r2SCAN with HSE06 band edges gives Co_i in Si (remark: a lower state may be missing; less sure for a partly filled d or f shell) a transition level above valence band (+1/0) of 0.79 eV and a transition level below conduction band (+1/0) of 0.35 eV. When Si (Fd-3m) is measured, the defect level above the valence band is 0.31 eV (for Co, donor, assigned to interstitial Co, site assignment unconfirmed).
B3LYP-D4/C-PCM predicts that the aqueous oxidation of the Si-H bond of Si(OSiH3)(SiH3)2-H (a cluster model of silicon's native oxide) by peracetic acid (3 further explicit waters, etchant at 1 mol/L, multistep oxidation) (remark: this method missed its lab check) has a Gibbs energy rise at 25 °C (between the two points that set ωB97M-V's barrier) of 99.3 kJ/mol.
harmonic transition-state theory on optB88-vdW//rev-vdW-DF2 predicts that the splitting of surface-bound N2H4 into surface-bound NH2NH and H on the ruthenium (0001) surface already carrying 1.9 ethylcyclopentadienyl ligands per square nanometer (1.59 nm² cell) (remark: the same calculation in rev-vdW-DF2 missed its lab check on clean surfaces' barriers; any barrier to entering the layer is left out) has a log10 of the reaction probability per collision from the gas (300 °C, if the layer doesn't block it) of -0.5.
DD-PBE0 on HSE06 geometries gives the O_C–F_i center in 4H-SiC (4H polytype, charge 0, spin 1/2, on the quasi-cubic site of C, about Cs symmetry, nucleus: C with 4 Si at 1.84 to 1.89 Å, 1.84 Å from the atom with the most spin, mean of 2 alike) an isotropic ¹³C hyperfine coupling a of 22.7 MHz, an axial ¹³C hyperfine coupling b (A∥ = a + 2b) of 0.87 MHz and a net spin on the atom (in its Voronoi cell) of 0.022 electrons.
HSE06 on r2SCAN geometries gives a Zn atom (neighbours O at 1.93, 1.95, 1.99 and 2.03 Å; nearest metal Zn at 2.75 Å; 4.84 Å from the defect) at an O vacancy (charge +1; the missing O was bonded to 4 Zn; nearest metals Zn at 1.9 Å, Zn at 2.0 Å, Zn at 2.8 Å, Zn at 2.9 Å and Zn at 3.2 Å) in amorphous multicomponent oxide with In, Ga and Zn cations in a mole ratio of 1:3:6 (remark: not checked against measurements; a learned potential made the glass; the isotropic part lacks core polarization; this form is never the stable one in HSE06) an isotropic ⁶⁷Zn hyperfine coupling of 9.4 MHz, a principal ⁶⁷Zn hyperfine value (smallest in size) of 8.9 MHz, a principal ⁶⁷Zn hyperfine value (middle in size) of 9.0 MHz and a principal ⁶⁷Zn hyperfine value (largest in size) of 10.2 MHz.
RPBE//rev-vdW-DF2 predicts that the reaction Ta(CH3)3Cl2* + AlI3* → Ta(CH3)3Cl* + AlClI3* on the Al-terminated Al3Ta(110) surface (remark: an adsorbed state has a lower form, perhaps behind a barrier; no saddle was found on the path; further bonds break past the saddle) has an energy of the proposed path's top above the separately adsorbed reactants of 0.76 eV.
r2SCAN+rVV10 gives a rearranged form of hydroxylated hexagonal La2O3(0001), with OH, after adsorbing 3.3 HF per nm² (1.20 nm² cell) (remark: a rebuilt layer, which a real surface needn't reach; from a provisional projection) a mean H-La ICOHP (added H bonded to 1 La and 1 O) of -0.25 eV, a mean H-La bond order ICOBI (added H bonded to 1 La and 1 O) of 0.02, a mean H-O ICOHP (added H bonded to 1 La and 1 O) of -9.31 eV and a mean H-O bond order ICOBI (added H bonded to 1 La and 1 O) of 0.70.
PBE0-D3(BJ)//ωB97X-D3(BJ) predicts that the ligand-exchange channel leading from Si(CH3)3(N(CH3)2) + SiH2Cl2 to SiCl(CH3)2(N(CH3)2) + SiH2ClCH3 in the gas phase (remark: not checked against measurements) has an activation enthalpy at 298 K (from separated reactants, singlet path) of 176.7 kJ/mol.
r²SCAN gives an In atom (bonded to 6 O at 2.09 to 2.34 Å) in amorphous multicomponent oxide with In, Ga and Zn cations in a mole ratio of 1:1:2 (defect-free, quenched sample 1) (remark: such values missed their lab check, which had only other elements; a learned potential made the glass) a quadrupole coupling C_Q of ¹¹⁵In of -146 MHz and a field-gradient asymmetry η of 0.82.
LAK on r2SCAN geometries gives a Ga atom (neighbours O at 1.87, 1.92, 1.92 and 1.92 Å; nearest metal Ga at 2.77 Å; 1.81 Å from the defect) at an O vacancy (charge +1; the missing O was bonded to 3 Ga; nearest metals Ga at 1.5 Å, Ga at 1.8 Å, Ga at 2.3 Å, Ga at 3.2 Å and Ga at 3.3 Å) in amorphous Ga2O3 (remark: not checked against measurements; a learned potential made the glass; the isotropic part lacks core polarization; this form is never the stable one in HSE06) an isotropic ⁶⁹Ga hyperfine coupling of 722 MHz, a principal ⁶⁹Ga hyperfine value (smallest in size) of 668 MHz, a principal ⁶⁹Ga hyperfine value (middle in size) of 672 MHz and a principal ⁶⁹Ga hyperfine value (largest in size) of 825 MHz.
rev-vdW-DF2 predicts that the band of the symmetric N-C stretch of CH3 bonded to N (mixed with the rock of CH3 bonded to N; one mode per cell) at the reacting site after the step O-H* + SiMe2(NMe2)2 → O-SiMe2(NMe2)* + HNMe2 on alpha-cristobalite SiO2 (101) surface carrying 4.9 × 10¹⁴ single silanols/cm² (1.6 nm² cell) (remark: not checked against measurements; the product may have lower forms) has an infrared intensity (per cell, field normal to the surface) of 22 km/mol.
rev-vdW-DF2 predicts that Al substituting for one Si atom at a depth of 0.7 Å in Si/Ti-terminated TiSi(210) (axes b < c < a) has a height of Al above the clean surface's top atoms of -0.53 Å, a displacement of Al from the lattice site of 0.14 Å, a distance from Al to the nearest Si of 2.42 Å, a distance from Al to the nearest Ti of 2.57 Å, a Bader charge of Al of 0.16 e and a largest displacement of a host atom of 0.09 Å.